When a 2D sheet of Ge$_{2}$SSe (+2% uniaxial strain along the shortest lattice vector) is calculated with LAK (remark: doubtful), the VBM depth below vacuum is 4.37 eV.

When a sheet of MgCdI4 is calculated with r2SCAN, the VBM depth below vacuum is 6.67 eV.

When a 2D sheet of Sn$_{2}$S$_{3}$Se is calculated with HSEsol (remark: doubtful), the VBM depth below vacuum is 6.82 eV.

When a 2D sheet of CdSnBr$_{6}$ is calculated with PBE, the VBM depth below vacuum is 7.20 eV.

When a 2D sheet of MoSeTe (+1% in-plane biaxial strain) is calculated with r2SCAN (remark: doubtful), the VBM depth below vacuum is 5.73 eV.

We ran PBE+D3(BJ) on a 2D sheet of InGaSe$_{2}$ (fixed InGaS$_{2}$ cell) (remark: doubtful) and found that its VBM depth below vacuum is 5.54 eV.

We ran SCAN on a sheet of GeSSe (remark: doubtful) and found that its VBM depth below vacuum is 6.35 eV.

When a 2D sheet of ZnGeCl$_{6}$ is calculated with PBEsol, the VBM depth below vacuum is 7.63 eV.

When a 2D sheet of Mo$_{4}$Se$_{7}$S (+2% in-plane biaxial strain) is calculated with MS2 (remark: doubtful), the VBM depth below vacuum is 5.55 eV.

When a sheet of GeSe (-1.5% biaxial strain in its plane) is calculated with LDA, the VBM depth below vacuum is 4.14 eV.

We ran PBEsol on a 2D sheet of Mg$_{2}$SnBr$_{6}$ (+0.8% in-plane biaxial strain) and found that its VBM depth below vacuum is 6.30 eV.

We ran PW91 on a 2D sheet of Bi$_{2}$AlSbTe$_{6}$ (remark: doubtful) and found that its VBM depth below vacuum is 4.93 eV.